Calculated properties

| Compound | Symmetry | Method | Result |
|---|---|---|---|
| LaCuIn₂ | I4/mmm | r2SCAN meta-GGA | La 5d PDOS at EF (states/eV/La atom) 0.58; La 4f PDOS at EF (states/eV/La atom) 0.12; Cu 3d PDOS at EF (states/eV/Cu atom) 0.078; In 5s PDOS at EF (states/eV/In atom) 0.084; In 5p PDOS at EF (states/eV/In atom) 0.43 |
| Zr7Rh3 | P63mc | r2SCAN meta-GGA | bulk resistivity times mean free path along the axis where the product is largest 32.1 ×10⁻¹⁶ Ω m² |
| Sc3MnGa2 | Cmmm | r2SCAN meta-GGA | mean Bader effective charge QB of Sc 1.36 e; mean Bader effective charge QB of Mn -0.93 e; mean Bader effective charge QB of Ga -1.58 e |
| Zr2Ir2Zn | Immm | r2SCAN meta-GGA | Zr 4d orbital occupancy per atom 3.0; occupied Zr 4d band centre relative to EF -2.67 eV; Ir 5d orbital occupancy per atom 8.1; occupied Ir 5d band centre relative to EF -3.13 eV; Zn 3d orbital occupancy per atom 9.9; occupied Zn 3d band centre relative to EF -7.42 eV |
| YMg4Cu | Pmma | r2SCAN meta-GGA | density of states at the Fermi energy 0.49 per eV per atom |
| Mg4Pd15Bi | P4/mmm | r2SCAN meta-GGA | interband contribution to ε2 at 3 eV 11; interband contribution to ε2 at 5 eV 4.9 |
| CuAuF₆ | P2₁/c | r2SCAN shifted to the HSE06 gap | refractive index in the long-wavelength limit 3.32; clamped-ion dielectric permittivity ε(∞) 11.0; refractive index at a wavelength of 589 nm 1.76; optical birefringence (λ → ∞) 0.089; birefringence at 589 nm 0.056; photon energy at which the direct absorption coefficient reaches 1 μm⁻¹ 1.44 eV |
| Na₂LiCrCl₆ | R3 | r2SCAN+U | mean atomic volume 21.7 Å³ per atom |
| YMgZn | P6̄2m | r2SCAN meta-GGA | unscreened Drude plasma frequency ħω_p 3.48 eV; minimum unscreened plasma energy over polarizations 2.59 eV; ħω of the lowest plasmon 3.87 eV; transparency bandwidth above the plasmon resonance 0.00 eV; −ε1/ε2 at 633 nm 0.77; solar absorptance of an opaque sample 35 % |
| AgAu₂GeTe₄ | I4̄2m | r2SCAN+rVV10 | principal component of the electric field gradient at the tellurium site 37.7 ×10²¹ V/m²; tellurium electric field gradient (EFG) asymmetry parameter 0.42 |
| SrCaCu₃ | Cmcm | r2SCAN meta-GGA | reflectivity at 450 nm 50 %; reflectivity at 550 nm 59 %; reflectivity at 633 nm 59 %; reflectivity at 650 nm 59 % |
| TiTaSi | P6̄2m | r2SCAN meta-GGA | elastic constant C11 325 GPa; elastic constant C12 117 GPa; elastic constant C13 137 GPa; elastic constant C33 280 GPa; elastic constant C44 123 GPa |